First-principles data

According to HSE06, the (010) surface of GaAl2N3 (space group #9) (film 14.1 angstroms in thickness) has a mean distance to the nearest neighbour of 1.867 Å, a distance between the film's outermost nuclei of 12.43 Å and a shortest distance between two atoms of 1.779 Å. At the r2SCAN level, KNaLiAu3P2 (space group #160) shows a formation energy of -0.48 eV/atom. According to HSE06, the (001) surface of Rh5CuAl6 (space group #71) (film 19.1 angstroms in thickness) has a calculated band gap of 0.00 eV. According to r2SCAN, In substituting for Cd (site 2 of 3) in CdZnO2 (space group P3m1) (11.1% In) has a lattice constant a of 3.394 Å, a lattice constant c of 16.89 Å, a mean distance from the doped site to its 4 nearest neighbours of 2.065 Å and a change in volume per atom of -0.188 %. At the mTASK level, Sc2AlN3 (space group I4/mmm) shows a calculated band gap of 1.20 eV. According to PBEsol, TaCo6Al5 (space group Cmmm) has a magnetic moment of 0.17 μB/atom. According to HISS, a sheet of Nb2Mo2S3Se5 (space group Cm) (1 layer) has a calculated band gap of 0.60 eV. According to HSE06, Co3CuS8 (space group R-3) has a density of states within about 0.4 eV of the Fermi level of 0.319 states/eV per atom. At the N12 level, neutral helium at an interstitial site (He(i)) in LiCaUF8 (space group #82) (supercell size: 33 atoms) shows a net spin moment of the cell of 3 μB and a largest spin moment on one atom of 1.017 μB. At the r²SCAN+D3(BJ) level, tellurium on the sulfur site (TeS) in GeS2 (space group #137) (site fraction 1/16) shows a substitution energy of 1.02 eV. At the PBEsol level, the (110) surface of HfZr2Ag (space group #123) (film 8.9 angstroms in thickness) shows a surface energy of 1.83 J/m2. At the PBEsol level, In substituting for Nb in fergusonite YNbO4 (space group C2/c) (1 in 4) shows a substitution energy of 8.70 eV.